DFT results

CsAg2IBr2 (P2_1/m, #11)
functional: r2SCAN+rVV10
average volume per atom: 33 Å³/atom